Simulation summary

According to MACE-MPA-0+D3(BJ) (machine-learned potential), As2Ga6PSb3 [Cm, no. 8] has a bulk elastic modulus of 65 GPa.